{"compound": "Pb2ZrSnO6", "space_group": "P4/mmm, No. 123", "method": "PBE", "lattice constant a [Å]": 4.172, "lattice constant c [Å]": 8.257, "density [g/cm³]": 8.323, "mean distance to the nearest neighbour [Å]": 2.237}
{"compound": "InScGaAlO6", "space_group": "R3, No. 146", "method": "PBEsol", "lattice constant a [Å]": 5.127, "lattice constant c [Å]": 13.95, "density [g/cm³]": 5.527, "mean distance to the nearest neighbour [Å]": 1.953}
{"compound": "InGaO3", "space_group": "R3c, No. 161", "system": "-1.5% biaxial strain in the (11-20) plane", "method": "PBE", "lattice constant a [Å]": 5.286, "lattice constant c [Å]": 13.83, "density [g/cm³]": 6.830, "mean distance to the nearest neighbour [Å]": 1.990, "shortest distance from O to its first shell of neighbours [Å]": 1.948, "longest distance from O to its first shell of neighbours [Å]": 2.284}
{"compound": "SnPtSSe3", "space_group": "P3m1, No. 156", "method": "r2SCAN+D3(BJ)", "lattice constant a [Å]": 3.729, "lattice constant c [Å]": 11.51, "density [g/cm³]": 6.985, "mean distance to the nearest neighbour [Å]": 2.569}